First-principles data

rev-vdW-DF2 gives NbVI₆ [P3̄1m, #162] ([112̄0] axis strained uniaxially by -0.75%) (remark: doubtful) an energy relative to the unstrained cell of -4.698 meV/atom and a uniaxial stress, positive in tension of -0.107 GPa.